{"compound": "K2NiCl4", "space_group": "P4/mmm", "method": "DFT (PBEsol)", "shear modulus (Hill average) [GPa]": 8.97, "Young's modulus (Hill average) [GPa]": 22.41, "elastic constant C11 [GPa]": 31.63, "elastic constant C12 [GPa]": 4.10, "elastic constant C13 [GPa]": 8.93, "elastic constant C33 [GPa]": 26.44}
{"compound": "H5NBr2", "space_group": "Imm2", "method": "rVV10", "shear modulus (Hill average) [GPa]": 4.95, "Young's modulus (Hill average) [GPa]": 13.40, "Poisson's ratio (Hill average)": 0.353}
{"compound": "ordered ZnS0.2Te0.8", "space_group": "R3m", "method": "PET-MAD-S 1.6 (machine-learned potential)", "shear modulus (Hill average) [GPa]": 25.68, "Young's modulus (Hill average) [GPa]": 65.90, "elastic constant C11 [GPa]": 88.48, "elastic constant C12 [GPa]": 32.80, "elastic constant C13 [GPa]": 28.49, "elastic constant C33 [GPa]": 99.43}
{"compound": "Y2AuZnSi2", "space_group": "P-6m2", "method": "SevenNet-0 (machine-learned potential)", "shear modulus (Hill average) [GPa]": 24.67, "Young's modulus (Hill average) [GPa]": 67.84, "elastic constant C11 [GPa]": 142.6, "elastic constant C12 [GPa]": 91.95, "elastic constant C13 [GPa]": 71.04, "elastic constant C33 [GPa]": 94.22}
{"compound": "LaCd2SnGe", "space_group": "I4mm", "method": "PET-OMat-S (machine-learned potential)", "shear modulus (Hill average) [GPa]": 14.41, "Young's modulus (Hill average) [GPa]": 39.85, "elastic constant C11 [GPa]": 90.63, "elastic constant C12 [GPa]": 40.32, "elastic constant C13 [GPa]": 42.66, "elastic constant C33 [GPa]": 79.70}
{"compound": "Cr6AlGaN2", "space_group": "Fm-3m", "method": "PET-OMat-S (machine-learned potential)", "shear modulus (Hill average) [GPa]": 83.31, "Young's modulus (Hill average) [GPa]": 217.0, "elastic constant C11 [GPa]": 337.1, "elastic constant C12 [GPa]": 105.9, "elastic constant C44 [GPa]": 66.74, "Poisson's ratio (Hill average)": 0.302}
{"compound": "Pd4AuSn", "space_group": "C2", "method": "PET-OMat-S (machine-learned potential)", "shear modulus (Hill average) [GPa]": 33.41, "Young's modulus (Hill average) [GPa]": 93.00, "highest zone-centre vibration of the computed cell [cm⁻¹]": 176.2, "Poisson's ratio (Hill average)": 0.392, "longitudinal speed of sound in a polycrystal [km/s]": 3.897, "transverse speed of sound in a polycrystal [km/s]": 1.643}
{"compound": "In5P2AsNSb", "space_group": "Cm", "method": "PET-OMat-S (machine-learned potential)", "shear modulus (Hill average) [GPa]": 25.72, "Young's modulus (Hill average) [GPa]": 66.74, "highest zone-centre vibration of the computed cell [cm⁻¹]": 454.4, "energy of mixing from In5P2As2Sb and In5P2N2Sb in the Cm structure [meV/atom]": 18.89, "Poisson's ratio (Hill average)": 0.297, "Vickers hardness (empirical estimate) [GPa]": 3.883}